Crystal & Space group & Theory & Result \\
\hline
CuNZr$_3$ & Cmcm, #63 & DFT (r2SCAN) & nearest neighbours (Zr–N) 2.26 Å; nearest neighbours (Zr–Cu) 2.73 Å \\
Ti3Nb2Ga & P-3m1 & DFT (r2SCAN) & nearest neighbours (Ti–Nb) 2.73 Å; nearest neighbours (Ti–Ga) 2.79 Å \\
C$_{10}$H$_{10}$Cl$_4$I$_2$N$_2$O$_2$U & C2/m, #12 & r2SCAN+rVV10 & nearest neighbours (N–H) 1.03 Å; nearest neighbours (H–C) 1.08 Å; nearest neighbours (C–C) 1.38 Å; nearest neighbours (U–O) 1.78 Å; nearest neighbours (C–I) 2.08 Å; nearest neighbours (H–Cl) 2.41 Å \\
MnRu$_5$Si$_4$ & P4/mmm, #123 & DFT (r2SCAN) & nearest neighbours (Ru–Si) 2.45 Å; nearest neighbours (Mn–Ru) 2.65 Å \\